Computed values

[r2SCAN meta-GGA] Hf₃Zr₅O₁₅ (P1): volume = 12.1 Å³ per atom
[r2SCAN meta-GGA] Na₄Ga₃Ge₃O₁₂(OH) (Cc): volume = 15.0 Å³ per atom
[r2SCAN meta-GGA] Ge₅O(AsO₄)₆ (R3̄): volume = 14.1 Å³ per atom
[r2SCAN meta-GGA] Re₆C₂N (Cmcm): volume = 11.5 Å³ per atom